Simulation summary

According to PBE, Ga2PAs (P3m1) (remark: without LO-TO splitting) has an ω_max(Γ) of 336 cm⁻¹.
According to AM05, NbMo3S4Se4 (Pm, no. 6) (remark: doubtful) has a density of electronic states g(E) within roughly 0.4 eV on either side of the Fermi level of 0.256 states/eV per atom.